DFT results

Calculations on an anatase TiO2 supercell of 8 formula units with 4 O replaced by F and 1 Ti vacancy (space group P2, fully optimized lattice, most stable atomic arrangement found, axes referred to ideal anatase with a ≤ b) with r²SCAN+rVV10 (remark: not checked against measurements) yield a lattice parameter along the a axis of 3.809 Å, a b-axis length of 3.809 Å, a length of lattice vector c of 9.335 Å, a cell volume divided by the number of formula units of 33.86 Å3 and a maximum angular distortion of the unit cell from 90° of 0.5 deg.

With r²SCAN-D4//ωB97X-D3(BJ), we obtain for gas-phase formation of the bare Ag⁺ ion via e⁻ + Ag(CO) → Ag⁺ + CO + 2e⁻ (remark: not checked against measurements) a thermochemical threshold at 0 K of 7.98 eV.

With DFT (r2SCAN), we obtain for wurtzite Ga0.75Sc0.25N with 4.17% In on the cation sublattice (cell and ions relaxed to zero stress, one Ga34Sc12In2N48 SQS cell, single ferroelectric domain) (remark: the same calculation in r2SCAN+rVV10 missed its lab check) a 33 component of the piezoelectric strain tensor d of 8.5 pm/V, a 31 component of the piezoelectric strain tensor d of -3.4 pm/V, a 15 component of the piezoelectric strain tensor d of -3.3 pm/V and a d33,f of a substrate-clamped film along the c axis of 5.43 pm/V.

With optB88-vdW//rev-vdW-DF2, we obtain for the reaction Al(Me-amd)(CH3)* → Al(Me-amd)* + CH3* on Al/Rh-terminated RhAl(110) (Me-amd: N,N'-dimethylacetamidinate) (remark: the same calculation in rev-vdW-DF2 missed its lab check) an Ea from the adsorbed reactant of 0.81 eV.

With ωB97M-V//ωB97X-D3(BJ), we obtain for the gas-phase electron–CF3CF2CH3 collision process yielding the CH3CFCF3⁺ fragment ion, a neutral F atom and 2 free electrons (parent molecule: 1,1,1,2,2-pentafluoropropane) a thermochemical threshold at 0 K of 13.53 eV.

Calculations on the CH3CHCHC adsorbate on Mo(110) with rev-vdW-DF2 yield a Bader net charge Q_ads of -1.22 e, an adsorbate-induced work function change, one adsorbate per 1.12 nm² of -0.47 eV and a largest harmonic frequency of the adsorbed species of 3016 cm-1.

Calculations on tetragonal (P42/nmc) HfO2 doped with 6.25 at.% Ce (cation basis) (εxx = εyy = -1% referred to the polar phase's (001) plane, this phase's own lowest-energy orientation, one SQS realization, Hf30Ce2O64) with r²SCAN+rVV10 yield a cell volume per cation of 33.07 Å3 and an average in-plane normal stress, (σ1 + σ2)/2, tension positive of -3.6 GPa.

With DFT (r2SCAN), we obtain for a vacant surface lattice site on (331)-oriented fcc Cu (bulk-terminated surface) (remark: not checked against measurements) a Vineyard attempt frequency along [-110] of 7.2 THz and an abs(ν‡), imaginary mode at the transition state, along [-110] of 2.4 THz.